Simulation summary

formula	symmetry	system	theory	remark	result
InYF6	Fm-3m, no. 225	hole-type charge carriers	HSE06 + SOC	-	thermopower at 300 K for a doping level of 1e+18 cm⁻³ 824 uV/K; thermopower at 300 K for a doping level of 1e+19 cm⁻³ 625 uV/K; thermopower at 300 K for a doping level of 1e+20 cm⁻³ 427 uV/K; thermopower at 300 K for a doping level of 1e+21 cm⁻³ 229 uV/K
ZnCdO2	Pna21, no. 33	F-for-O substitution (F_O), site 4a at 0.06 0.61 0.36, in the growth that favours it most	r²SCAN with HSE06 band edges	further charges may be stable; Its formation energy is below zero at every Fermi level, so either the crystal takes up this defect in bulk, or a competing phase that would limit it isn't listed	formation energy in the 0 charge state with the Fermi level at the valence band maximum -0.13 eV
CuMnLaC	P4/nmm, no. 129	-	r²SCAN	The state that began with all its spins parallel has moments of quite other sizes, and lies 27 meV per spin above this order in r2SCAN, which is far less than in the model. So its spins don't follow the model, and none of these values can be relied on	Néel temperature TN 248 K; mean-field transition temperature TMF 664 K; ΘCW -236 K; magnon band width 275 meV; maximum magnon velocity 26 km/s; lowest magnon velocity 21 km/s
MnSrLi2Br6	R3, no. 146	-	r²SCAN + SOC	-	mL(Mn) with spins along the c direction 0.012 Bohr magnetons; orbital moment per Mn atom (M ∥ a) 0.012 Bohr magnetons
ZrMoMn4	F-43m	-	r²SCAN	-	ΘCW -2210 K
CrLaBaO4	I4mm, no. 107	-	r²SCAN + SOC	-	magnetic anisotropy constant K -0.026 MJ/m³; MCA energy -0.016 meV per magnetic atom
Ba6RhS	R-3	-	r²SCAN	-	Vzz at the S nucleus -0.07 ×10²¹ V/m²; EFG asymmetry (S) 0.00; modulus of the sulfur nuclear quadrupole coupling e²Qq/h 0.111 MHz; highest pure quadrupole resonance frequency of sulfur 0.056 MHz
PbI2 on BiITe	-	-	r²SCAN+rVV10 with HSE06 band edges	-	conduction-band offset (top layer minus the bottom layer) 0.404 eV
amorphous Sb–Te–Se (16 at.% Sb, 69 at.% Te and 15 at.% Se)	-	-	r²SCAN with HSE06's shift	-	calculated optical band gap (Tauc) 0.812 eV; refractive index n at λ = 1550 nm 4.252
Pd5Ni3	Cmmm, no. 65	-	r²SCAN	-	maximum ρλ over the transport axes 11.4 ×10⁻¹⁶ Ω m²; degree of transport spin polarisation 53 %
K2Ce2HfS6	C2/m	-	HSE06	-	calculated min. direct gap 2.81 eV
Mg3MnTe4	P-4m2	-	r²SCAN+rVV10	-	rms vibrational amplitude of magnesium in the c direction at 298 K 0.152 angstrom; rms vibrational amplitude of magnesium in a direction perpendicular to c at 298 K 0.145 angstrom; rms vibrational amplitude of manganese in the c direction at 298 K 0.148 angstrom; rms vibrational amplitude of manganese in a direction perpendicular to c at 298 K 0.143 angstrom; rms vibrational amplitude of tellurium in the c direction at 298 K 0.141 angstrom; rms vibrational amplitude of tellurium in a direction perpendicular to c at 298 K 0.133 angstrom